Q: What does DFT (r2SCAN) give for the tantalum gallium boride Ta4GaB [P4/nbm]?
A: The ΔE_f is -0.38 eV per atom.

Task: estimate the DFT (r2SCAN) result for Bi2GeO5 [C2/m].
Answer: ΔE_f -1.48 eV per atom

Task: estimate the DFT (r2SCAN) result for rhombohedral Co7Gd2.
Answer: ΔE_f -0.08 eV per atom

Task: estimate the HSEsol result for Zn8RhSi7Sb16 [I-4].
Answer: ΔE_f -0.01 eV per atom

Task: estimate the r²SCAN+U result for Na2NiCrF7 [Imma].
Answer: ΔE_f -2.87 eV per atom

Task: estimate the DFT (r2SCAN) result for the iron aluminum germanide Fe4AlGe [C2/m].
Answer: ΔE_f -0.11 eV per atom

Task: estimate the DFT (r2SCAN) result for pyrochlore V2Ho2O7.
Answer: ΔE_f -3.28 eV per atom

Task: estimate the DFT (r2SCAN) result for ThSiTe [I4/mmm].
Answer: ΔE_f -1.01 eV per atom

Task: estimate the DFT (r2SCAN) result for La2Pd4Ga3 intermetallic [Cmce].
Answer: ΔE_f -0.84 eV per atom

Q: What does r²SCAN+rVV10 give for the mercury zinc selenide HgZn3Se4 [Pmn2_1]?
A: The ΔE_f is -0.67 eV per atom.

Task: estimate the DFT (r2SCAN) result for BaLaAlO4 [P212121].
Answer: ΔE_f -3.43 eV per atom

Q: What does r²SCAN+U give for Ba8Ca8CrMo7F56 [P1]?
A: The ΔE_f is -3.66 eV per atom.

Task: estimate the DFT (r2SCAN) result for Ca47NiSn16O16 [Fmm2].
Answer: ΔE_f -1.77 eV per atom

Task: estimate the DFT (r2SCAN) result for Hf3Sn2 intermetallic [P4/mbm].
Answer: ΔE_f -0.36 eV per atom

Task: estimate the r²SCAN+rVV10 result for ZrGe2O6 [P4_2/mnm].
Answer: ΔE_f -2.42 eV per atom

Task: estimate the DFT (r2SCAN) result for the lithium dysprosium oxide LiDyO2 [P2_1/c].
Answer: ΔE_f -3.19 eV per atom

Q: What does DFT (r2SCAN) give for pyrochlore Y2Ge2O7?
A: The ΔE_f is -2.85 eV per atom.

Q: What does r²SCAN+rVV10 give for SiB3 [Imma]?
A: The ΔE_f is -0.04 eV per atom.

Task: estimate the DFT (r2SCAN) result for BaBF10P [P-62m].
Answer: ΔE_f -3.30 eV per atom

Task: estimate the DFT (r2SCAN) result for the terbium dysprosium sulfide Tb3Dy2S6 [C2/m].
Answer: ΔE_f -2.38 eV per atom

Q: What does HSEsol give for the magnesium zinc oxide MgZn7O8 [Cm]?
A: The ΔE_f is -1.74 eV per atom.

Q: What does DFT (r2SCAN) give for the yttrium telluride Y3Te4 [I4/mmm]?
A: The ΔE_f is -1.64 eV per atom.

Q: What does DFT (r2SCAN) give for Hf3Al intermetallic [Cmcm]?
A: The ΔE_f is -0.22 eV per atom.

Q: What does DFT (r2SCAN) give for TaNi6Ga intermetallic [P4/mmm]?
A: The ΔE_f is -0.34 eV per atom.

Task: estimate the HSEsol result for SnGa16Mg7Te16Se16 [C2].
Answer: ΔE_f -0.70 eV per atom

Q: What does r²SCANh give for SnAg2Se2S [Cmc2_1]?
A: The ΔE_f is -0.32 eV per atom.

Task: estimate the r²SCANh result for the manganese tin oxide MnSn15O32 [Fmmm].
Answer: ΔE_f -1.85 eV per atom

Task: estimate the DFT (r2SCAN) result for the hafnium copper germanide HfCuGe [I4/mmm].
Answer: ΔE_f -0.55 eV per atom

Q: What does DFT (r2SCAN) give for BaGd2Se6 [Immm]?
A: The ΔE_f is -1.72 eV per atom.

Q: What does DFT (r2SCAN) give for Hf2NbIn intermetallic [Cmcm]?
A: The ΔE_f is -0.16 eV per atom.

Task: estimate the r²SCAN+rVV10 result for Ni8Zn intermetallic [I4/mmm].
Answer: ΔE_f -0.04 eV per atom

Q: What does DFT (r2SCAN) give for Er5NiS4 [I4/m]?
A: The ΔE_f is -1.88 eV per atom.